First-principles data

LDA run on SnPtSe4 [#164], +1% uniaxial strain along [11-20] finished: D(E) averaged from about 0.2 eV below to about 0.2 eV above E_F = 0.202 states/eV per atom
CHGNet 0.3.0 (machine-learned potential) run on ScLaBiAlO6 [#146] finished: wavenumber of the lowest-lying optical phonon at the Brillouin zone centre (negative if imaginary) = 91.75 cm⁻¹
PBE run on Zn3P2O8 [#15], -1.2% uniaxial strain along [001] finished: conduction-band effective mass = 0.44 m_0
PBEsol run on Hf2Ti5N7 [#12], C2/m order with 48% unlike pairs finished: V/N = 10.0 Å3/atom
PBEsol run on Li2FeO3 [C2/m], +2% biaxial strain in the (001) plane finished: D(E) averaged from about 0.4 eV below to about 0.4 eV above E_F = 0.414 states/eV per atom, max. atomic spin moment m_s = 1.685 μ_B, E_strain = 5.493 meV atom⁻¹, avg. in-plane stress (+ = tension) = 5.819 GPa
PBE run on GeSb [#225] finished: electronic DOS g(E_F) = 0.530 states/eV per atom, average Fermi velocity = 13.99 10⁵ m/s
PBE run on W5Re12Fe12 [I-43m] finished: magnetic moment = 0.71 μ_B/atom
LAK run on InGaAlSb3 [#8], started as Cm (form 1) (remark: doubtful: it includes the strain energy of another functional's geometry) finished: formation energy = -0.25 eV/atom
PBEsol run on Pb2HfSnO6 [P4mm], -0.5% biaxial strain in the (001) plane finished: (001) out-of-plane strain = 0.412 %
MACE-MPA-0 (machine-learned potential) run on NbSnC2 [#115] finished: bulk modulus B_0 = 88 GPa
LDA run on GaBNAs [#156] finished: formation energy = -0.45 eV/atom
GFN1-xTB (tight binding) run on ordered NiGe0.125Si0.875 [#6] (remark: doubtful: it relaxed to a cell whose proportions differ from the given one's by over 8%) finished: wavenumber of the lowest-lying optical phonon at the Brillouin zone centre (negative if imaginary) = 53.73 cm⁻¹